PBEsol on HSE06 geometries gives a complex of a substitutional Zn atom and interstitial Na in diamond cubic silicon (charge 0, spin 1/2, about Cs symmetry, nucleus: Si with 4 Si at 2.35 to 2.36 Å, 3.75 Å from the atom with the most spin, mean of 2 alike) (remark: probably depends on the cell's size; the isotropic part lacks core polarization) an isotropic ²⁹Si hyperfine coupling a of -11.1 MHz and an axial ²⁹Si hyperfine coupling b (A∥ = a + 2b) of -4.10 MHz.